Computed values

compound  space group  system  theory  remark  result
β-Ga₂O₃  C2/m  Pd(Ga), octahedral Ga site, charge +1, no free-carrier scattering, 1e20 defects/cm³  PBEsol (partly with r2SCAN force constants) + T-matrix and Boltzmann transport  the same calculation in r2SCAN missed its lab check on dopants that give free carriers; the defect's scattering is probably a little low  mean phonon-defect scattering rate at 1.5 THz (force-constant perturbation only) 0.79 ns⁻¹; mean phonon-defect scattering rate at 2 THz (force-constant perturbation only) 3.2 ns⁻¹; mean phonon-defect scattering rate at 3 THz (force-constant perturbation only) 12 ns⁻¹; mean phonon-defect scattering rate at 4 THz (force-constant perturbation only) 33 ns⁻¹; mean phonon-defect scattering rate at 6 THz (force-constant perturbation only) 56 ns⁻¹
rhombohedral GaInZnO₄  R3m  N(O), ordered model, (3 Ga + 1 Zn)-coordinated O site, charge -1, no free-carrier scattering, 1e20 defects/cm³  HSE06 (partly with r2SCAN force constants) + T-matrix and Boltzmann transport  the same calculation in r2SCAN missed its lab check on dopants that give free carriers; the defect's scattering is probably a little low; the real, disordered material conducts heat much less well  mean phonon-defect scattering rate at 1 THz (force-constant perturbation only) 0.087 ns⁻¹; mean phonon-defect scattering rate at 1.5 THz (force-constant perturbation only) 0.45 ns⁻¹
4H-SiC  -  Ni(Si), 4H polytype, hexagonal (h) Si site, charge -2, 2 unpaired electrons, no free-carrier scattering, 1e20 defects/cm³  HSE06 (partly with r2SCAN force constants) + T-matrix and Boltzmann transport  the same calculation in r2SCAN missed its lab check on dopants that give free carriers; the defect's scattering is probably a little low; leaves out scattering by the defect's spin or reorientation; from a small supercell, whose images affect the defect strongly  mean phonon-defect scattering rate at 2 THz (force-constant perturbation only) 0.60 ns⁻¹; mean phonon-defect scattering rate at 3 THz (force-constant perturbation only) 3.6 ns⁻¹; mean phonon-defect scattering rate at 4 THz (force-constant perturbation only) 16 ns⁻¹; mean phonon-defect scattering rate at 6 THz (force-constant perturbation only) 190 ns⁻¹; mean phonon-defect scattering rate at 8 THz (force-constant perturbation only) 150 ns⁻¹; mean phonon-defect scattering rate at 12 THz (force-constant perturbation only) 86 ns⁻¹
AlN  -  W(Al), charge +2, 1 unpaired electron, no free-carrier scattering, 1e20 defects/cm³  PBEsol (partly with r2SCAN force constants) + T-matrix and Boltzmann transport  the same calculation in r2SCAN missed its lab check on dopants that give free carriers; the defect's scattering is probably a little low; leaves out scattering by the defect's spin or reorientation; from a small supercell, whose images affect the defect strongly; the force constants are rough; sensitive to a small gap between the defect's levels  mean phonon-defect scattering rate at 2 THz (force-constant perturbation only) 1.4 ns⁻¹; mean phonon-defect scattering rate at 3 THz (force-constant perturbation only) 9.3 ns⁻¹; mean phonon-defect scattering rate at 4 THz (force-constant perturbation only) 56 ns⁻¹; mean phonon-defect scattering rate at 6 THz (force-constant perturbation only) 100 ns⁻¹; mean phonon-defect scattering rate at 8 THz (force-constant perturbation only) 94 ns⁻¹; mean phonon-defect scattering rate at 12 THz (force-constant perturbation only) 110 ns⁻¹